Calculated properties

A surface O atom (bonded to Zn, and to Zr of the adsorbate; accepting an H bond from O; 0.5 Å above the adsorbate-free surface's top heavy atom) beside the adsorbed product of the step O-H* + Zr(NMe2)4 → O-Zr(NMe2)3* + HNMe2 on hydroxylated wurtzite ZnO(0001) surface with 5.6 OH per nm² in bridge sites (coverage 0.92 per nm²) was studied in r²SCAN ΔSCF on r²SCAN+rVV10 geometries (remark: its lab check passed, but had no case like this; the slab has an unscreened polarization field; the product may have lower forms), where its ΔBE_final(O 1s) vs. substrate peak equals 0.08 eV. F on O's site next to a vacancy of Si in α-quartz SiO2 in P3221 (charge +1, atom: O with 2 O at 1.42 to 1.49 Å, part of the defect) was studied in r²SCAN ΔSCF (remark: such values missed their lab check), where its ΔEB(O 1s) due to final-state effects (vs. the pristine host) equals -0.71 eV. Within PBEsol ΔSCF on HSE06 geometries, an O atom (bonded to 4 Al at 1.85 to 1.98 Å; 4.0 Å from the defect's centre; 1.1 Å into the amorphous Al2O3 from the interface) at an O vacancy (charge +2; 5.1 Å into the amorphous Al2O3 from the interface) in a stack of bilayer of a-Al2O3 on top of a-InGaZnO4 (remark: atoms' shifts narrowly missed their lab check; one small model of the interface; includes a wider rearrangement of the stack) is found to have a final-state component of the O 1s CLS vs. the same atom in the defect-free cell of 0.07 eV. Within PBEsol ΔSCF on HSE06 geometries, an O atom (bonded to 3 Al at 1.77 to 2.04 Å and 1 Zr at 2.76 Å; 2.4 Å from the defect's centre; 1.6 Å into the amorphous Al2O3 from the interface) at an O vacancy (charge +2; 0.3 Å into the amorphous Al2O3 from the interface) in a stack of bilayer of a-ZrO2 on top of a-Al2O3 (remark: atoms' shifts narrowly missed their lab check; one small model of the interface; includes a wider rearrangement of the stack; atoms move off their sites; the defect has rebonded away from its first site; includes this model's interface dipole) is found to have a final-state shift ΔEFS(O 1s) vs. the mean line inside a-ZrO2 without the defect of 0.89 eV. An O atom (bonded to 3 Si at 1.77 to 1.81 Å; 4.0 Å from the defect's centre; 4.0 Å into the amorphous SiO2 from the interface) at an O vacancy (charge +2; 3.5 Å into the amorphous SiO2 from the interface) in a stack of (001)-oriented monoclinic HfO2 on amorphous SiO2 was studied in PBEsol ΔSCF on HSE06 geometries (remark: atoms' shifts narrowly missed their lab check; one small model of the interface; includes a wider rearrangement of the stack; atoms move off their sites; includes this model's interface dipole), where its O 1s core-level shift due to final-state effects, taking as reference the mean line inside the defect-free monoclinic HfO2 layer equals 1.23 eV. An O atom (bonded to 3 Ga at 1.92 to 2.23 Å and 1 Al at 1.94 Å; 0.1 Å from the defect's centre; 1.4 Å into the Al0.25Ga0.75N from the interface at the Ga face (0001) of Al0.25Ga0.75N) at an N vacancy (charge +3; 1.5 Å into the Al0.25Ga0.75N from the interface at the Ga face (0001) of Al0.25Ga0.75N) in a stack of Al2O3 film on the Al0.25Ga0.75N(0001) substrate was studied in PBEsol ΔSCF on HSE06 geometries (remark: atoms' shifts narrowly missed their lab check; one small model of the interface; the glass has partly ordered; includes a wider rearrangement of the stack; atoms move off their sites; includes this model's interface dipole), where its final-state shift ΔEFS(O 1s) vs. the mean line inside a-Al2O3 without the defect equals -1.19 eV. Within PBEsol ΔSCF on HSE06 geometries, an O atom (bonded to 1 Zr at 1.89 Å and 1 Hf at 1.94 Å with an angle of 124°; 5.1 Å from the defect's centre; 0.1 Å into the orthorhombic Hf0.5Zr0.5O2 from the interface) at an O vacancy (charge 0; 0.7 Å into the amorphous SiO2 from the interface) in a stack of orthorhombic Hf0.5Zr0.5O2(100) on amorphous SiO2 (remark: atoms' shifts narrowly missed their lab check; one small model of the interface; the alloy is an ordered stand-in; atoms move off their sites) is found to have a final-state component of the O 1s CLS vs. the same atom in the defect-free cell of -0.55 eV. Within r²SCAN ΔSCF, the Ge vacancy (VGe) in α-quartz GeO2 (charge -4, atom: O with 2 Ge at 1.75 to 1.92 Å, part of the defect) (remark: such values missed their lab check) is found to have a ΔEB(O 1s) due to final-state effects (vs. the pristine host) of -0.22 eV.